RPBE//r2SCAN+rVV10 predicts that the etch step (*GeH)(*Si)2Si(OH) + HCl(g) → (*GeH)(*Si)SiCl(OH) + *SiH (HCl breaking the Si-Si back bond) on Si0.5Ge0.5(100) terminated by Si(OH)–Ge(H) dimers, on alternate sides of the row (one Si whose initial neighbour distances are O 1.66, Si 2.35, Si 2.37, Ge 2.47 Å, in a 1.22 nm² cell) (remark: not checked against measurements; one random arrangement of the alloy) has an adsorption energy before reaction (negative if bound) of -0.14 eV and a reaction energy (from the separated reactants to the product) of -0.06 eV.

HSE06-D3(BJ)//r2SCAN+rVV10 gives the etch step (*O)3SiF + HF(g) + HF(g) → (*O)2SiF2 + *OH + HF(g) (HF breaking the Si-O back bond, with a second HF as the proton's relay) on α-quartz SiO2(10-10) with 7.6 vicinal silanols per nm² (lateral cell size: 1.31 nm²) (remark: not checked against measurements; a better way to the gas may need less; the reference surface relaxed to a lower form) a desorption energy of the gaseous product of 0.24 eV.

r2SCAN+rVV10 predicts that the reaction Ta-N + HCl → Ta-Cl + H-N of one molecule with one Ta-N bond in a-Ta3N5 (one representative 2.12 Å bond, the attacked tantalum having 6 N neighbours and the leaving N having 4 Ta neighbours at 88°, 99° and 171° from the bond, in the reacted configuration) (remark: a learned potential made the glass; other bonds change too; the molecule splits at another bond first; the attacked bond doesn't fully break) has a distance from the attacked Ta to the leaving N of 2.37 Å, a distance from the attacked Ta to the molecule's Cl of 2.42 Å, a distance from the molecule's Cl to the transferred H of 3.53 Å and a distance from the leaving N to the transferred H of 1.03 Å.

DFT-r2SCAN gives Na_i at the core of the undissociated screw dislocation in ZnTe (zinc telluride) in F-43m (Burgers vector 1/2⟨110⟩, line along ⟨110⟩, lowest-energy core found, one defect per 17.3 Å of dislocation line) a distance from Na to its nearest atom (in the bulk, charge +1) of 2.83 Å and a Löwdin charge of Na (in the bulk, charge +1) of 0.57 e.

HISS gives (V_O + N) near the interface of amorphous SiO2 with overlying monoclinic HfO2(001) (a-SiO2 side of interface 1, d = 0.6 Å) (remark: one site in one model; a metastable level in HSE06; the same calculation in HSE06 missed its lab check) a transition level above valence band of monoclinic HfO2 (0/-1) of 3.02 eV.

HISS gives N on O's site in α-quartz GeO2 in P3121 (net spin 1 μB at charge 0 and 0 μB at charge -1) (remark: such values missed their lab check) an emission width at 0 K (electron capture at charge 0) of 0.56 eV and an emission width at 0 K (hole capture at charge -1) of 0.56 eV.

PBEsol + non-self-consistent spin-orbit coupling on rescaled r2SCAN geometries predicts that an unsupported 0.69-nm-thick nanosheet with (100) faces, made of NbAs (niobium monoarsenide) in I4_1md (slab of 4 atomic layers, ordered Cl adlayer (2.4 atoms/nm²) on the top surface, 300 K, transport along [001]) (remark: not checked against measurements; a slightly lower magnetic state may exist) has a ballistic conductance per width of 1.57 G₀/nm, a ballistic conductance per cross-sectional area of 0.177 ×10¹⁵ S/m², a ratio to the bulk's ballistic conductance per area of 8.79 and a ratio to the bulk's conductivity (at the same constant relaxation time) of 6.56.

rev-vdW-DF2 gives solid Al(hfac)(Me)2 (ordered model of a disordered molecular solid, space group I41/a, 8 formula units in the primitive cell, assumed isostructural with the indium analog) (remark: this method missed its lab check on differences between like compounds; this functional's sublimation energies depend on the pseudopotentials) a static sublimation energy (no vibrations) of 64.8 kJ/mol, a sublimation enthalpy at 298 K (estimated as the static energy minus 2RT) of 59.8 kJ/mol, an energy to separate the crystal into unrelaxed molecules of 68.3 kJ/mol and an energy change of a free molecule on relaxing from its shape in the crystal of -3.6 kJ/mol.

r2SCAN+rVV10 gives diamond(100)-(2×1), with one H on each dimer atom, after replacing 11.9 H per nm² by Br (in-plane supercell area: 1.01 nm2) (remark: a rebuilt layer, which a real surface needn't reach; from a provisional projection) a mean ICOHP of the intact back bonds to C before the modification (surface C bonded to 1 Br of the added atoms) of -11.08 eV and a mean ICOHP of the intact back bonds to C after the modification (surface C bonded to 1 Br of the added atoms) of -10.71 eV.

BEEF-vdW on rev-vdW-DF2 geometries predicts that an ordered monolayer of the carboxylic acid C12H22O2 (R-COOH → RCOO* + ½ H2, R = undec-10-enyl) on bare Ir(111) (4.49 molecules per nm², 2 per cell) (remark: this kind of calculation missed its lab check; such changes were mostly too negative) has a change in work function on coating of -1.66 eV.

r2SCAN-D4//ωB97X-D3(BJ) predicts that the process e⁻ + Co(CF3)(CO)4 → Co(CF3)(CO)3⁻ + CO (DEA, gas phase) (remark: not checked against measurements; the double hybrid and the other functionals disagree) has a thermochemical threshold energy at 0 K of -0.88 eV.

DFT-r2SCAN predicts that an O atom (bonded to 3 In; 2.94 Å from the defect) at interstitial H (charge -1; as H on metal; nearest metals In at 1.9 Å, In at 2.7 Å, In at 2.9 Å, In at 3.1 Å and In at 3.2 Å) in amorphous In2O3 (remark: not checked against measurements; a learned potential made the glass; usually not the lowest form at this charge; without the cell's charged background, about 0.2 eV higher per unit of positive charge; with the core hole its sign may differ) has an initial-state O 1s binding-energy shift (relative to its element's mean in the defect-free film) of -0.64 eV and an initial-state O 1s binding-energy shift (relative to the same atom without the defect) of -0.24 eV.

PBEsol (partly with r2SCAN force constants) + T-matrix predicts that H in an interstitial position in wurtzite gallium mononitride in P6_3mc (defect charge of +1) (remark: not checked against measurements; the defect's scattering is probably a little low; a charged defect's resonance can depend on the cell's size; rough, as an atom is too loosely held to be harmonic) has a lowest resonant phonon-scattering frequency (sharp or broad, from the scattering phase shifts) of 2.4 THz.

r2SCAN+rVV10 gives a shorted capacitor of polar (Pca21) ZrO2 (111) between Ru(0001) electrodes (6 cation planes thick, hcp Ru strained to fit the film, abrupt single-domain model, polarization counted from cubic fluorite, with 1 O added for each outermost cation at its top interface, polarized away from the top interface) (remark: the same calculation in HSE06 missed its lab check) an electron barrier (interface that the polarization points away from) of 2.49 eV, an electron barrier (interface that the polarization points toward) of 1.94 eV, a hole barrier (interface that the polarization points away from) of 1.89 eV and a hole barrier (interface that the polarization points toward) of 2.45 eV.

DFT-HSE06 predicts that Pd on Ga's site in zinc-blende GaAs in F-43m (in its lowest form at each charge) (remark: the spin is unsure) has a relaxation volume (charge -1, Fermi level at the valence band top) of -0.1 Å³, a relaxation volume (charge -1, Fermi level at the conduction band bottom) of -18.8 Å³, a slope of the formation energy with tensile biaxial strain in the (001) plane (charge -1, Fermi level at the valence band top, minimum over orientations) of -38 meV/%, a slope of the formation energy with tensile biaxial strain in the (001) plane (charge -1, Fermi level at the valence band top, maximum over orientations) of 19 meV/%, a slope of the formation energy with tensile strain under uniaxial stress along [110] (charge -1, Fermi level at the valence band top, minimum over orientations) of -59 meV/% and a slope of the formation energy with tensile strain under uniaxial stress along [110] (charge -1, Fermi level at the valence band top, maximum over orientations) of 22 meV/%.

RPBE//r2SCAN+rVV10 predicts that the reaction H2O(g) → O(surface) + H2(g) on Ge(110) surface with each top-layer Ge bonded to one H, after 17.7 O/nm² are adsorbed (in-plane supercell area: 1.36 nm2) (remark: r2SCAN+rVV10 missed its lab check on metals; a rebuilt layer, which a real surface needn't reach) has a mean reaction energy (from zero up to this coverage) of 0.15 eV.

PBEsol on r2SCAN geometries predicts that an interstitial Ni in fluorinated silica glass (SiOF) containing 7% F (most stable site in each amorphous cell, cell-averaged) (remark: not checked against measurements; the glass is a bond-switching model) has a transition level above valence band (+2/+1) of 0.69 eV, a transition level above valence band (+1/0) of 3.27 eV and a transition level above valence band (0/-1) of 4.60 eV.

DFT-r2SCAN predicts that Rh2Si in Pnma (structure type Co2Si, lattice parameters b < a < c, [010] tensile test under uniaxial stress conditions) (remark: past the first instability in r2SCAN) has a transverse strain (along [100], at 20% tensile strain) of -4.7 %.

harmonic transition-state theory on RPBE//rev-vdW-DF2 predicts that CH3C(C)CH2* → CH3C(C)CH* + H* on Al/Ru-terminated RuAl(110) has a log10 of the forward rate constant in s⁻¹ (200 °C) of 6.7, a log10 of the forward rate constant in s⁻¹ (300 °C) of 7.7, a log10 of the forward rate constant in s⁻¹ (400 °C) of 8.4 and a log10 of the backward rate constant in s⁻¹ (300 °C, per site at unit coverages) of 7.5.

rev-vdW-DF2 with HSE06 band edges predicts that an Ir-on-Pb substitution in galena (lead sulphide) in Fm-3m (chemical potentials referenced to the elemental phases) (remark: not checked against measurements) has a formation energy with Fermi level in mid gap of 2.33 eV and a most stable charge with Fermi level in mid gap of 1 e.

G0W0@ωB97X-D3(BJ)//ωB97X-D3(BJ) predicts that gaseous BiF3 (name: bismuth trifluoride) (remark: not checked against measurements) has a binding energy of occupied level 2 (counted from the highest, with levels of like energy grouped) of 14.3 eV, a binding energy of occupied level 3 (counted from the highest, with levels of like energy grouped) of 14.6 eV, a binding energy of occupied level 4 (counted from the highest, with levels of like energy grouped) of 15.3 eV, a binding energy of occupied level 5 (counted from the highest, with levels of like energy grouped) of 15.8 eV, a binding energy of occupied level 6 (counted from the highest, with levels of like energy grouped) of 20.8 eV and a binding energy of occupied level 7 (counted from the highest, with levels of like energy grouped) of 35.6 eV.

HSE06 on r2SCAN geometries predicts that an In atom (bonded to 6 O; 2.79 Å from the defect) at interstitial H (charge -1; as a hydroxyl; nearest metals Zn at 2.5 Å, In at 2.8 Å, Zn at 2.9 Å, Zn at 3.1 Å and In at 3.1 Å) in amorphous In-Zn oxide (In:Zn = 1:2) (remark: such values missed their lab check, which had only other elements; a learned potential made the glass; it may ionize in a larger cell; metals trap two of the electrons, and in HSE06 such forms are almost never as stable as charge +1) has a quadrupole coupling C_Q of ¹¹⁵In of -197 MHz.

G0W0@ωB97X-D3(BJ)//ωB97X-D3(BJ) predicts that gaseous AsH (name: arsenic monohydride) (remark: not checked against measurements) has a binding energy of occupied level 1 (counted from the highest, with levels of like energy grouped) of 9.6 eV, a binding energy of occupied level 2 (counted from the highest, with levels of like energy grouped) of 11.5 eV, a binding energy of occupied level 3 (counted from the highest, with levels of like energy grouped) of 12.3 eV, a binding energy of occupied level 4 (counted from the highest, with levels of like energy grouped) of 18.3 eV and a binding energy of occupied level 5 (counted from the highest, with levels of like energy grouped) of 19.7 eV.

HSE06-D3(BJ)//r2SCAN+rVV10 gives the ligand transfer F* + TiCl4 → Cl* + TiFCl3, which hands Cl to a top Mg atom (originally bonded to 5 F) on MgF2(110) (1.58 nm² cell) (remark: not checked against measurements) an adsorption energy before reaction (negative if bound) of -1.49 eV.

PBEsol on rescaled r2SCAN geometries predicts that B diffusing interstitially in VC (vanadium(IV) carbide) in Fm-3m (remark: not checked against measurements; run without spin, though r2SCAN would give the crystal moments) has a migration barrier for diffusion in three dimensions (without zero-point energy) of 2.51 eV and a migration barrier for diffusion in three dimensions (with zero-point energy from r2SCAN) of 2.51 eV.

r2SCAN on HSE06 geometries predicts that Pt on Al's site in α-Al2O3 in R-3c (charge 0, spin 1/2, about C1 symmetry, nucleus: Pt with 6 O at 2.00 to 2.19 Å, part of the defect and with the most spin) has a net spin on the atom (in its Voronoi cell) of 0.608 electrons.

r2SCAN+rVV10 with HSE06 band edges predicts that an Al-on-Cd substitution in cubic cadmium(II) telluride (at the chemical-potential limit giving the lowest formation energy, Δμ(Al) = 0 eV, Δμ(Cd) = -0.08 eV (elemental references)) (remark: not checked against measurements) has a formation energy with Fermi level at valence band top (charge +1) of -0.94 eV and a formation energy with Fermi level in mid gap of -0.15 eV.

r2SCAN on HSE06 geometries predicts that a W-on-Hf substitution complexed with a Sc-on-Hf substitution in m-hafnium dioxide (charge +2, spin 1/2, about C1 symmetry, nucleus: Sc with 7 O at 2.09 to 2.30 Å, part of the defect, 2.18 Å from the atom with the most spin) (remark: transition-metal guests' couplings missed their lab check) has an isotropic ⁴⁵Sc hyperfine coupling a of -12.3 MHz and an axial ⁴⁵Sc hyperfine coupling b (A∥ = a + 2b) of 0.45 MHz.

DFT-r2SCAN predicts that Fd-3m diamond doped to a level of 2.8×10²¹/cm³ by replacing 1.56% of its C with As (neutral dopants in a periodic supercell, undoped r2SCAN lattice parameters, without SOC) (remark: not checked against measurements) has a shift of the valence band edge on doping (aligned at the host's cores) of -0.005 eV, a spectral weight kept by the valence band edge of 97 %, a share of the valence band edge on As of 2.3 %, a shift of the conduction band edge on doping (aligned at the host's cores) of -0.215 eV, a spectral weight kept by the conduction band edge of 97 % and a share of the conduction band edge on As of 8.0 %.

rev-vdW-DF2 gives an ordered monolayer of the alcohol C10H5F17O (R-OH → RO* + ½ H2, R = 1H,1H,2H,2H-perfluorodecyl) on pristine (110) facet of Mo (grafting density 2.86 molecules/nm², 1 per simulation cell) (remark: not checked against measurements) a reaction energy per molecule (from the uncoated surface and the gas, negative if favourable) of -2.38 eV, a reaction energy per area (from the uncoated surface and the gas, negative if favourable) of -6.8 eV/nm² and a work function of the uncoated surface of 4.85 eV.

PBEsol on rescaled r2SCAN geometries predicts that one N atom captured by the W monovacancy in WSi2 (tungsten silicide) in I4/mmm (remark: not checked against measurements) has a log10 of the vacancies per host atom needed to trap half of the N (100 °C) of -31.8, a log10 of the vacancies per host atom needed to trap half of the N (400 °C) of -18.1 and a log10 of the vacancies per host atom needed to trap half of the N (800 °C) of -11.7.

rev-vdW-DF2 gives the reaction EtCpH* → (EtCp)* + H* on Ni/Si-terminated NiSi(111) precovered with 1.9 (EtCp) per nm² (1.54 nm² cell, EtCpH: 1-ethylcyclopentadiene) a C-H distance in the transition state (breaking bond) of 1.43 Å, a magnitude of the transition state's imaginary frequency (rigid slab) of 633 cm-1, a net Bader charge on the adsorbate in the transition state of -1.62 e and a zero-point correction to the forward barrier of -0.17 eV.